formula, symmetry, system, functional, remark, result
Sr2AlVO5, Ima2, 600 K, r2SCAN+U, -, median mean free path of heat-carrying phonons 16 nm; κ-weighted median phonon speed 3.3 km/s; median relaxation time of heat-carrying phonons 4.3 ps
half-Heusler ScNiSb, -, -, DFT-r2SCAN, -, temperature coefficient of the valence band edge at 300 K (fixed lattice) 0.07 meV/K; fixed-lattice zero-point renormalisation of the valence band edge 13 meV; VB edge energy shift ΔE_v at 300 K excluding lattice expansion 26 meV
K4PdP2S8, P-1, -, r2SCAN and r2SCAN+rVV10, -, highest polar longitudinal optical phonon frequency 625 cm⁻¹
BaCaMgSbP, Cmc21, -, r2SCAN and r2SCAN+rVV10, signs depend on the cell's orientation, r33^el 1.98 pm/V; r13^el -0.11 pm/V; r42^el -0.07 pm/V; r23^el -0.07 pm/V; r51^el -0.11 pm/V